We ran DFT (LDA) on polar orthorhombic (Pca21) ZrO2 with In on 12.5% of the cation sites and Ta on 12.5% of the cation sites (stress-free, one quasi-random Zr24In4Ta4O64 cell) (remark: not checked against measurements) and found that its ⟨ε∞⟩ is 5.54.